First-principles data

r2SCAN run on Y16Sc3Al5O36 (space group P1) finished: bulk modulus = 131 GPa
GAM run on LiFeO3 (space group P1) (remark: not the ground state) finished: calculated widest band gap in the vicinity of the Fermi level = 0.608 eV, calculated HOMO-LUMO energy gap ΔE_HL = 0.608 eV
rMS-RPBEl run on LiNi2Si, thin film exposing the (110) face, roughly 10 Å in thickness, outermost Li sites occupied by Cd finished: near-Fermi-level density of states (DOS, window half-width ≈ 0.2 eV) = 0.575 states/eV per atom
vdW-DF-cx run on SrZnO2 (space group R-3m) finished: bulk modulus = 73 GPa
MS2 run on CaBiO2I (space group I4mm) finished: calculated widest band gap in the vicinity of the Fermi level = 2.219 eV, calculated HOMO-LUMO energy gap ΔE_HL = 2.219 eV
HSE06 run on SrGeF6 (space group R-3), neutral strontium vacancy (V_{Sr}), periodic cell with 32 atoms finished: calculated widest band gap in the vicinity of the Fermi level = 7.768 eV, calculated HOMO-LUMO energy gap ΔE_HL = 0.064 eV, total spin moment per cell = 2 μ_B, largest atomic spin magnetic moment = 0.239 μ_B
PBEsol run on glaserite-type K1.5Na0.5MoO4 (space group P-3m1), nitrogen replacing oxygen (N_{O}) (3-fold site), 1-in-24 replacement finished: calculated widest band gap in the vicinity of the Fermi level = 3.326 eV, calculated HOMO-LUMO energy gap ΔE_HL = 0.362 eV
r2SCAN+D3(BJ) run on Al2B4N5P (space group P1) finished: a = 4.879 Å, b lattice parameter = 4.879 Å, unit-cell parameter c = 6.970 Å
HSE06 run on CsCaSbBr6 (space group P312), (11-20) surface, thickness t = 11.0 Å finished: calculated energy gap = 3.59 eV
HISS run on Pb3Sn2S3Se2 (space group I4mm), (110) surface, 11.8 Å film finished: ionisation energy = 4.91 eV
PET-OMat-S (machine-learned potential) run on NiAu2Zn (space group P4mm), (1 1 0) surface, thickness t = 4.0 Å finished: surface energy = 0.99 J/m2
r2SCAN run on Ti2WNb2C5 (space group R3m), neutral Ti vacancy (site 2 of 2), 40-atom cell finished: near-Fermi-level density of states (DOS, window half-width ≈ 0.4 eV) = 0.287 states/eV per atom
r2SCAN run on Au4GeBi2 (space group P21/m), (0 1 0) surface, thickness t = 9.2 Å finished: near-Fermi-level density of states (DOS, window half-width ≈ 0.2 eV) = 0.373 states/eV per atom
r2SCAN+SOC run on Mg4Au3Ga (space group P4/mmm), (1 1 0) surface, thickness t = 6.9 Å finished: work function Φ = 4.03 eV
PBEsol run on Pt3Pd (space group P63/mmc), (10-10) surface, 9.4 Å film finished: work function Φ = 5.54 eV
HSE06 run on Y3CuO (space group Cmcm), (1 0 0) surface, thickness t = 5.3 Å finished: work function Φ = 2.74 eV